Simulation summary

Formula  Space group  System  Theory  Local moment on the solute [μB]  Change in the total moment from the defect [μB]
Co  Fm-3m  Li on Co's site  RPBE  0.0  -2.0